We ran r2SCAN meta-GGA on Pt replacing Mo at a stacking fault with (110) fault plane in MoSi2 (molybdenum disilicide) [I4/mmm] (R = 1/4[1-11]) and found that its Bader charge of Pt at the site nearest the fault plane is -1.32 e, its distance between platinum and its closest atom, for Pt on the site nearest the fault plane is 2.479 angstrom, its Q_Bader(Pt), far from the fault is -1.20 e, its nearest-neighbor distance of Pt far from the fault is 2.635 angstrom and its relaxation volume Ω_rel in the bulk-like region distant from the fault is 2.3 Å^3.
We ran r2SCAN meta-GGA on platinum diffusion by exchange with a vacancy in TiAl3 (titanium trialuminide) [I4/mmm] (substituting for Al, as a complex with a vacant Al site) and found that its platinum Bader net charge in the minimum-energy state is -3.29 e, its magnetic moment of Pt in the lowest-energy state is 0.02 μB, its ΔV_rel (ground state) is -3.9 Å^3, its closest Pt-Al contact in the lowest-energy structure is 2.63 angstrom and its closest Pt-Ti contact in the lowest-energy structure is 2.78 angstrom.